compound & space group & case & functional & remark & result \\
\hline
orthorhombic Nb$_{2}$WReSe$_{8}$ & Pmm2 & In$_\text{Re}$ defect, sublattice concentration 1/4 & r2SCAN+D3(BJ) & doubtful & substitution energy -0.15 eV \\
Ba6NiAu & P-31c & - & MACE-MPA-0 (machine-learned potential) & - & shear modulus (Hill average) 6.97 GPa; Young's modulus (Hill average) 17.61 GPa; elastic constant C11 22.41 GPa; elastic constant C12 7.94 GPa; elastic constant C13 7.36 GPa; elastic constant C33 21.64 GPa \\
trigonal Hf$_{2}$Zr$_{3}$MoN$_{6}$ & P31m & Mo$_\text{Hf}$[0] defect, relative to the pure elements, supercell of 36 atoms & PET-OMat-S (machine-learned potential) & - & formation energy 3.52 eV \\
monoclinic FeBi$_{2}$SnO$_{6}$ & P2$_{1}$/c & - & HSE06 & - & largest spin moment on one atom 3.585 μB \\
α-diniobium carbide & Pnma & Pb$_\text{Nb}$ defect (site 2 of 2), sublattice concentration 1/16 & r²SCAN & - & lattice constant a 11.07 Å; lattice constant b 3.116 Å; lattice constant c 4.991 Å; mean distance from the doped site to its 3 nearest neighbours 2.501 Å; change in volume per atom 1.891 % \\
tetragonal GaAl$_{2}$N$_{3}$ & I$\bar{4}$m2 & (100) face, film 7.8 angstroms in thickness & r2SCAN+D3(BJ) & - & electron affinity 3.19 eV \\
tetragonal Pt$_{2}$Sn & I4/mmm & (100) face, film 5.9 angstroms in thickness & HSEsol & - & calculated band gap 0.00 eV \\
monoclinic TiAlTa$_{2}$C$_{4}$ & P2/m & Ti$_\text{Al}$[0] defect, relative to the pure elements, supercell of 32 atoms & r2SCAN+rVV10 & doubtful & formation energy -2.81 eV \\